Calculated properties

the elementary step SiH2I2* → SiHI2* + H* on CoSi(100) (Co/Si termination, CO precoverage 3.4 nm⁻²) (supercell area of 1.17 nm²) was studied in harmonic transition-state theory on RPBE//rev-vdW-DF2, where its log10 of the backward rate constant in s⁻¹ (300 °C, per site at unit coverages) equals 10.9 and its log10 of the reaction probability per collision from the gas (300 °C, if the layer doesn't block it) equals 0.0. the formation of CH3CH(CH3)O* and SiI3* from SiI3OCH(CH3)2* on (021)-oriented C49-TiSi2 with silicon termination (axis convention a < c < b) was studied in harmonic transition-state theory on r2SCAN+rVV10//rev-vdW-DF2 (remark: the same calculation in rev-vdW-DF2 missed its lab check on barriers; the surface itself rearranges; an adsorbate has partly split; only an estimate, as no saddle converged; further bonds break past the saddle), where its log10 of the backward rate constant in s⁻¹ (300 °C, per site at unit coverages) equals -3.7. the surface reaction CH4* → CH3* + H* over Si-terminated NbSi2(10-12) with a preadsorbed CH3 density of 7.8 per nm² (supercell area of 1.53 nm²) was studied in harmonic transition-state theory on RPBE//rev-vdW-DF2 (remark: the surface itself rearranges; the layer rearranges into a higher form than its reference, and a lower one may exist; may include a further rebuilding of the surface), where its log10 of the backward rate constant in s⁻¹ (300 °C, per site at unit coverages) equals 5.8. Within harmonic transition-state theory on RPBE//rev-vdW-DF2, the dissociation of adsorbed CH3OH into adsorbed CH2OH and H on CO-precovered Rh(211) (9.4 CO per nm²) (supercell area of 1.07 nm²) (remark: the barrier may be far too high, as the path may not begin at the reactant's lowest pose) is found to have a log10 of the backward rate constant in s⁻¹ (300 °C, per site at unit coverages) of 13.1.